Simulation summary

Compound  Space group  System  Functional  Remark  Result
Zr9VO20  P1  -  r2SCAN+U and HSE06  signs depend on the cell's orientation  piezoelectric constant e21 -0.13 C/m2; piezoelectric constant e22 0.29 C/m2; piezoelectric constant e23 0.09 C/m2; piezoelectric constant e24 0.05 C/m2; piezoelectric constant e25 -0.12 C/m2; piezoelectric constant e26 0.01 C/m2
BaSrMgAs2  Cmc21  mobile electrons  HSE06+SOC  -  Seebeck coefficient at 600 K and a carrier concentration of 1e+18 cm⁻³ -483 μV K⁻¹; Seebeck coefficient at 600 K and a carrier concentration of 1e+19 cm⁻³ -288 μV K⁻¹; Seebeck coefficient at 600 K and a carrier concentration of 1e+20 cm⁻³ -120 μV K⁻¹